Simulation summary

Formula & Symmetry & Case & Theory & Result \\
\hline
CoNiSi4 & P4/mmm & - & GGA-PBEsol & ρλ along the c-axis 16.30 10⁻¹⁶ Ω m² \\
Ag2CuIn & I-4m2 & on the lattice of Ag2CuAl & r²SCAN & ρλ along the c-axis 9.213 10⁻¹⁶ Ω m² \\
rock-salt TiC & Fm-3m & -0.8% biaxial strain in the (001) plane & r²SCAN & ρλ along the c-axis 23.42 10⁻¹⁶ Ω m²; energy difference ΔE with respect to the unstrained lattice 2.429 meV/atom; average in-plane stress (tensile positive) -4.934 GPa \\
NaSiSn & No. 129 & - & GGA-PBEsol & ρλ along the c-axis 169.8 10⁻¹⁶ Ω m² \\
hexagonal CW & No. 187 & at 2.5 GPa & DFT-LDA & ρλ along the c-axis 26.73 10⁻¹⁶ Ω m² \\
Si₃W₂ & No. 139 & on the lattice of W2Al3 & r²SCAN & ρλ along the c-axis 9.512 10⁻¹⁶ Ω m² \\
TaN & P-62m & - & r²SCAN & ρλ along the c-axis 39.12 10⁻¹⁶ Ω m² \\
CN₂NbTa₂ & No. 187 & - & r²SCAN & ρλ along the c-axis 78.66 10⁻¹⁶ Ω m² \\